DFT results

r2SCAN+rVV10 run on orthorhombic PbThF₆ [Pmma] finished: net magnetic moment = 0.00 μB per atom
HSE06 hybrid DFT run on monoclinic K₄AuTlSn₃ [Cc] finished: calculated least direct gap = 0.85 eV
G₀W₀@r2SCAN run on cubic Sr₂ZrGeO₆ [Fm3̄m] finished: calculated excess of the least direct gap over the band gap by G0W0, before the exciton = 0.00 eV
HSE06 hybrid DFT run on monoclinic CaYO₂(NO₂) [Cm] finished: calculated least direct gap = 4.13 eV, density = 3.53 g/cm³, energy above competing phases = 127 meV/atom